LDA+U run on LuGeSi (Cmcm), on the lattice of YGeSi finished: average DOS within approximately ±0.2 eV of the Fermi level = 0.409 states/eV per atom